1. dry ice (carbon dioxide), at 4 GPa: r2SCAN-L (remark: doubtful) hole conductivity effective mass (directional harmonic mean) 3.708 m_e
2. ScNbP$_2$ (P4/mmm, #123): HSE06 (remark: doubtful: it includes the strain energy of another functional's geometry) formation energy per atom -1.17 eV per atom
3. HfTa$_2$CrC$_3$ (R3m, #160): PET-OMat-S (machine-learned potential) frequency of the lowest Γ-point optical mode (negative values denote imaginary frequencies) 90.65 cm^-1
4. Cd$_2$Mn$_2$SSe$_3$ (P1, #1), -1.2% uniaxial strain along [001]: HSE06 net magnetization 0.00 μB/atom
5. AgInVF6 (F-43m): r²SCAN formation energy per atom -2.39 eV per atom
6. NbCu$_7$ (Fm$\bar{3}$m, #225), +0.8% biaxial strain in the (001) plane: r²SCAN (remark: doubtful) net magnetization 0.23 μB/atom
7. ErIrSi$_3$ (I4mm, #107), +1.6% uniaxial strain along [001], other dimensions held: r²SCAN net magnetization 0.52 μB/atom
8. Y$_2$BiO$_2$ (I4/mmm, #139), at 5 GPa: HSE06 mean density of states in a window of roughly ±0.2 eV centred on E$_F$ 0.098 states/eV per atom
9. VZr$_3$Se$_5$Te$_3$ (P3m1, #156), on the lattice of VPt3Se5Te3: HSE06 net magnetization 0.14 μB/atom
10. Ti$_3$V$_3$MoCo (R$\bar{3}$, #148): HSE06 (remark: doubtful: it includes the strain energy of another functional's geometry) formation energy per atom 0.08 eV per atom
11. Sc$_5$PSe$_4$ (I4/m, #87), +1.6% uniaxial strain along [100], other dimensions held: GGA-PBEsol mean density of states in a window of roughly ±0.2 eV centred on E$_F$ 0.515 states/eV per atom, elastic strain energy 2.484 meV atom⁻¹, uniaxial stress (tension positive) 2.551 GPa
12. α-titanium (P6$_3$/mmc, #194): LDA computed band-gap energy 0.00 eV; vs measured: band gap 0 eV (a metal, no gap)